| formula | space group | functional | result |
|---|---|---|---|
| Br12Ce2Rb5 | #12 | r2SCAN+U | magnetization M 0.05 μB/atom |
| Ga4Ni2Zr3 | #12 | r2SCAN meta-GGA | ⟨q_Bader⟩(Zr) 1.48 e; ⟨q_Bader⟩(Ni) -0.73 e; ⟨q_Bader⟩(Ga) -0.75 e |
| Br3Ga | #14 | r2SCAN+rVV10 | elastic constant C11 20.7 GPa; elastic constant C12 5.4 GPa; elastic constant C13 5.8 GPa; elastic constant C22 13.7 GPa; elastic constant C23 8.0 GPa; elastic constant C33 16.2 GPa |
| InSbSe4 | #10 | r2SCAN+rVV10 | maximum ρλ over the transport axes 285 ×10⁻¹⁶ Ω m² |